Calculated properties

| formula | case | theory | remark | result |
|---|---|---|---|---|
| a-InGaZnO4 cooled at a rate of 3 × 10¹² K/s | O atom (bonded to 2 In, 1 Ga and 1 Zn; 3.18 Å from the defect) at an O vacancy (charge +2; the missing O was bonded to 1 In, 1 Ga and 1 Zn; nearest metals Zn at 2.3 Å, Zn at 2.8 Å, Ga at 3.0 Å, Ga at 3.0 Å and In at 3.2 Å) | r²SCAN | such values missed their lab check; a learned potential made the glass | ¹⁷O quadrupole coupling constant (C_Q) -2.40 MHz; quadrupolar asymmetry parameter η_Q 0.59 |
| Ga2O3 in the amorphous state | O atom (bonded to 3 Ga; 2.55 Å from the defect) (the higher in coupling of 2 such) at an O vacancy holding one H (charge -1; as H on metal; the missing O was bonded to 3 Ga; nearest metals Ga at 1.6 Å, Ga at 1.9 Å, Ga at 2.4 Å, Ga at 3.2 Å and Ga at 3.5 Å) | r²SCAN | such values missed their lab check; a learned potential made the glass; metals trap two of the electrons, and in HSE06 such forms are almost never as stable as charge +1 | ¹⁷O quadrupole coupling constant (C_Q) 6.12 MHz; quadrupolar asymmetry parameter η_Q 0.21 |
| amorphous oxide with a metal composition of In:Ga:Zn = 3:1:2 | O atom (bonded to 1 In and 2 Zn; 2.72 Å from the defect) at interstitial H (charge -1; as H on metal; nearest metals Zn at 1.7 Å, In at 1.9 Å, Ga at 2.4 Å, Zn at 3.2 Å and In at 3.3 Å) | HSE06 on r2SCAN geometries | such values missed their lab check; a learned potential made the glass; usually not the lowest form at this charge | ¹⁷O quadrupole coupling constant (C_Q) 4.90 MHz |
| amorphous oxide with a metal composition of In:Ga:Zn = 3:1:1 | O atom (bonded to 2 In and 1 Ga at 1.82 to 2.09 Å), defect-free, melt-quenched sample 4 | HSE06 on r2SCAN geometries | such values missed their lab check; a learned potential made the glass | ¹⁷O quadrupole coupling constant (C_Q) 5.51 MHz |
| amorphous InGaO_x (In/Ga = 1/2) | O atom (bonded to 1 In and 2 Ga at 1.89 to 2.07 Å), defect-free, melt-quenched sample 2 | r2SCAN with semicore states | such values missed their lab check; a learned potential made the glass | ¹⁷O quadrupole coupling constant (C_Q) 5.60 MHz |
| amorphous oxide with a metal composition of In:Ga:Zn = 2:1:1 | O atom (bonded to 4 In at 2.14 to 2.42 Å), defect-free, melt-quenched sample 6 | HSE06 on r2SCAN geometries | such values missed their lab check; a learned potential made the glass | ¹⁷O quadrupole coupling constant (C_Q) -3.31 MHz |
| amorphous InGaO_x (In/Ga = 1/1) | O atom (bonded to 1 In and 2 Ga; 1.64 Å from the defect) at interstitial H (charge +1; as a hydroxyl; nearest metals Ga at 2.3 Å, Ga at 2.3 Å, Ga at 2.5 Å, Ga at 2.9 Å and In at 3.2 Å) | r²SCAN | such values missed their lab check; a learned potential made the glass | ¹⁷O quadrupole coupling constant (C_Q) -4.79 MHz; quadrupolar asymmetry parameter η_Q 0.87 |
| amorphous GaZnO_x (Ga/Zn = 2/1) | O atom (bonded to 2 Ga and 1 Zn at 1.83 to 1.93 Å), defect-free, melt-quenched sample 2 | LAK on r2SCAN geometries | such values missed their lab check; a learned potential made the glass | ¹⁷O quadrupole coupling constant (C_Q) 4.33 MHz |
| amorphous In-Ga-Zn oxide (In:Ga:Zn = 1:1:2) | O atom (bonded to 1 In and 2 Ga at 1.84 to 2.15 Å), defect-free, quenched sample 6 | r2SCAN with semicore states | such values missed their lab check; a learned potential made the glass | ¹⁷O quadrupole coupling constant (C_Q) -4.09 MHz |
| amorphous oxide with a metal composition of In:Ga:Zn = 5:1:6 | O atom (bonded to 2 In and 2 Zn; 2.53 Å from the defect) at an O vacancy holding one H (charge +1; as H on metal; the missing O was bonded to 2 In and 2 Zn; nearest metals Zn at 2.0 Å, In at 2.2 Å, Zn at 2.2 Å, In at 2.3 Å and Ga at 3.7 Å) | r²SCAN | such values missed their lab check; a learned potential made the glass; the sign means little, as η is near 1 | ¹⁷O quadrupole coupling constant (C_Q) -2.57 MHz; quadrupolar asymmetry parameter η_Q 0.92 |
| amorphous oxide with a metal composition of In:Ga:Zn = 1:1:4 | O atom (bonded to 2 In and 1 Zn; 3.21 Å from the defect) at an O vacancy holding one H (charge +1; as H on metal; the missing O was bonded to 1 In and 2 Zn; nearest metals Zn at 1.8 Å, In at 2.0 Å, Zn at 3.0 Å, Zn at 3.1 Å and Ga at 3.1 Å) | r²SCAN | such values missed their lab check; a learned potential made the glass | ¹⁷O quadrupole coupling constant (C_Q) 6.21 MHz; quadrupolar asymmetry parameter η_Q 0.51 |
| amorphous InGaO_x (In/Ga = 1/5) | O atom (bonded to 3 In; 3.94 Å from the defect) at interstitial H (charge +1; as a hydroxyl; nearest metals Ga at 2.5 Å, Ga at 2.5 Å, Ga at 2.7 Å, Ga at 2.8 Å and Ga at 3.1 Å) | HSE06 on r2SCAN geometries | such values missed their lab check; a learned potential made the glass | ¹⁷O quadrupole coupling constant (C_Q) 5.92 MHz |
| amorphous oxide with a metal composition of In:Ga:Zn = 1:3:2 | O atom (bonded to 1 In, 1 Ga and 1 Zn; 3.73 Å from the defect) at interstitial H (charge -1; as a hydroxyl; nearest metals Zn at 2.6 Å, In at 2.6 Å, In at 2.7 Å, Ga at 3.0 Å and Ga at 3.1 Å) | HSE06 on r2SCAN geometries | such values missed their lab check; a learned potential made the glass; metals trap two of the electrons, and in HSE06 such forms are almost never as stable as charge +1 | ¹⁷O quadrupole coupling constant (C_Q) 5.44 MHz |
| amorphous InZnO_x (In/Zn = 1/1) | O atom (bonded to 1 In and 3 Zn; 3.68 Å from the defect) at interstitial H (charge -1; as a hydroxyl; nearest metals Zn at 2.0 Å, In at 2.4 Å, In at 2.7 Å, In at 2.7 Å and In at 3.0 Å) | r²SCAN | such values missed their lab check; a learned potential made the glass; metals trap two of the electrons, and in HSE06 such forms are almost never as stable as charge +1 | ¹⁷O quadrupole coupling constant (C_Q) 2.39 MHz; quadrupolar asymmetry parameter η_Q 0.44 |
| amorphous oxide with a metal composition of In:Ga:Zn = 2:3:1 | O atom (bonded to 1 Ga and 3 Zn at 1.83 to 2.19 Å), defect-free, melt-quenched sample 2 | LAK on r2SCAN geometries | such values missed their lab check; a learned potential made the glass; the sign means little, as η is near 1 | ¹⁷O quadrupole coupling constant (C_Q) -2.36 MHz |
| amorphous oxide with a metal composition of In:Ga:Zn = 2:1:3 | O atom (bonded to 2 In and 1 Zn; 3.51 Å from the defect) at interstitial H (charge +1; as a hydroxyl; nearest metals In at 2.3 Å, Zn at 2.5 Å, In at 2.6 Å, Zn at 3.0 Å and In at 3.1 Å) | r²SCAN | such values missed their lab check; a learned potential made the glass | ¹⁷O quadrupole coupling constant (C_Q) 4.83 MHz; quadrupolar asymmetry parameter η_Q 0.48 |
| amorphous In-Ga oxide (In:Ga = 3:1) | O atom (bonded to 2 In and 1 Ga; 3.97 Å from the defect) at interstitial H (charge -1; as a hydroxyl; nearest metals In at 2.7 Å, In at 2.7 Å, In at 2.7 Å, In at 2.8 Å and In at 2.9 Å) | r²SCAN | such values missed their lab check; a learned potential made the glass; it may ionize in a larger cell; metals trap two of the electrons, and in HSE06 such forms are almost never as stable as charge +1 | ¹⁷O quadrupole coupling constant (C_Q) 5.83 MHz; quadrupolar asymmetry parameter η_Q 0.17 |
| amorphous InZnO_x (In/Zn = 2/1) | O atom (bonded to 1 In and 3 Zn; 3.28 Å from the defect) at an O vacancy (charge 0; the missing O was bonded to 2 In and 2 Zn; nearest metals In at 1.7 Å, Zn at 2.2 Å, In at 2.4 Å, Zn at 2.6 Å and Zn at 3.3 Å) | LAK on r2SCAN geometries | such values missed their lab check; a learned potential made the glass | ¹⁷O quadrupole coupling constant (C_Q) -2.51 MHz |
| amorphous GaZnO_x (Ga/Zn = 1/1) | O atom (bonded to 2 Ga and 1 Zn; 3.84 Å from the defect) at interstitial H (charge +1; as a hydroxyl; nearest metals Ga at 2.4 Å, Ga at 2.5 Å, Ga at 2.5 Å, Zn at 2.6 Å and Zn at 2.7 Å) | HSE06 on r2SCAN geometries | such values missed their lab check; a learned potential made the glass | ¹⁷O quadrupole coupling constant (C_Q) -3.56 MHz |
| amorphous oxide with a metal composition of In:Ga:Zn = 4:1:1 | O atom (bonded to 2 In, 1 Ga and 1 Zn; 3.74 Å from the defect) at interstitial H (charge -1; as H on metal; nearest metals In at 1.9 Å, Zn at 2.0 Å, In at 2.0 Å, Ga at 3.2 Å and In at 3.5 Å) | r²SCAN | such values missed their lab check; a learned potential made the glass; usually not the lowest form at this charge | ¹⁷O quadrupole coupling constant (C_Q) 2.57 MHz; quadrupolar asymmetry parameter η_Q 0.76 |
| amorphous GaZnO_x (Ga/Zn = 1/5) | O atom (bonded to 4 Zn; 3.21 Å from the defect) at an O vacancy holding one H (charge -1; as H on metal; the missing O was bonded to 4 Zn; nearest metals Zn at 1.8 Å, Zn at 1.8 Å, Zn at 2.2 Å, Zn at 2.7 Å and Zn at 3.3 Å) | HSE06 on r2SCAN geometries | such values missed their lab check; a learned potential made the glass; metals trap two of the electrons, and in HSE06 such forms are almost never as stable as charge +1 | ¹⁷O quadrupole coupling constant (C_Q) -2.02 MHz |
| amorphous oxide with a metal composition of In:Ga:Zn = 4:2:3 | O atom (bonded to 3 In and 1 Zn; 1.89 Å from the defect) at interstitial H (charge +1; as a hydroxyl; nearest metals Zn at 2.4 Å, In at 2.4 Å, In at 2.7 Å, In at 2.8 Å and In at 3.0 Å) | r²SCAN | such values missed their lab check; a learned potential made the glass | ¹⁷O quadrupole coupling constant (C_Q) -2.24 MHz; quadrupolar asymmetry parameter η_Q 0.89 |
| amorphous oxide with a metal composition of In:Ga:Zn = 5:1:3 | O atom (bonded to 2 In and 1 Zn at 1.90 to 2.11 Å), defect-free, melt-quenched sample 1 | HSE06 on r2SCAN geometries | such values missed their lab check; a learned potential made the glass | ¹⁷O quadrupole coupling constant (C_Q) 4.20 MHz |
| amorphous oxide with a metal composition of In:Ga:Zn = 1:2:1 | O atom (bonded to 1 In, 1 Ga and 2 Zn at 1.90 to 2.16 Å), defect-free, melt-quenched sample 1 | HSE06 on r2SCAN geometries | such values missed their lab check; a learned potential made the glass | ¹⁷O quadrupole coupling constant (C_Q) -1.93 MHz |
| In2O3 in the amorphous state | O atom (bonded to 3 In; 2.04 Å from the defect) at interstitial H (charge +1; as a hydroxyl; nearest metals In at 2.5 Å, In at 2.6 Å, In at 2.9 Å, In at 3.1 Å and In at 3.3 Å) | LAK on r2SCAN geometries | such values missed their lab check; a learned potential made the glass; the structure isn't a minimum in HSE06; the sign means little, as η is near 1 | ¹⁷O quadrupole coupling constant (C_Q) 4.49 MHz |
| amorphous oxide with a metal composition of In:Ga:Zn = 10:1:1 | O atom (bonded to 4 In; 3.29 Å from the defect) at an O vacancy (charge +2; the missing O was bonded to 4 In; nearest metals In at 2.3 Å, In at 2.4 Å, In at 2.4 Å, In at 2.8 Å and In at 3.4 Å) | HSE06 on r2SCAN geometries | such values missed their lab check; a learned potential made the glass | ¹⁷O quadrupole coupling constant (C_Q) 1.47 MHz |
| amorphous In-Ga-Zn oxide (In:Ga:Zn = 2:2:1) | O atom (bonded to 4 In at 2.07 to 2.32 Å), defect-free, quenched sample 4 | LAK on r2SCAN geometries | such values missed their lab check; a learned potential made the glass | ¹⁷O quadrupole coupling constant (C_Q) 3.02 MHz |
| amorphous In-Zn oxide (In:Zn = 1:3) | O atom (bonded to 1 In and 3 Zn at 1.99 to 2.25 Å), defect-free, quenched sample 3 | HSE06 on r2SCAN geometries | such values missed their lab check; a learned potential made the glass | ¹⁷O quadrupole coupling constant (C_Q) 1.69 MHz |
| amorphous In-Zn oxide (In:Zn = 5:1) | O atom (bonded to 2 In and 2 Zn; 3.30 Å from the defect) at an O vacancy holding one H (charge +1; as H on metal; the missing O was bonded to 4 In and 1 Zn; nearest metals Zn at 1.9 Å, In at 2.4 Å, In at 2.6 Å, In at 2.8 Å and In at 2.8 Å) | HSE06 on r2SCAN geometries | such values missed their lab check; a learned potential made the glass | ¹⁷O quadrupole coupling constant (C_Q) -2.26 MHz |